Simulation summary

Formula	Symmetry	experiment	Method	Result
rhombohedral Al4 Bi1 P3	R3m, No. 160	-	GFN1-xTB (tight binding)	volume 25 Å³/atom
tetragonal In1 Zr2	I4/mmm, No. 139	-	HSE06 hybrid DFT	volume 23 Å³/atom
Li4IClBr2	I-4	-	WC	formation energy -1.6 eV/atom
hexagonal hafnium disilicide	P6$_4$22, No. 181	HfSi2 (Cmcm): band gap 0 eV (metallic, no gap)	optB88-vdW	calculated band gap 0.0 eV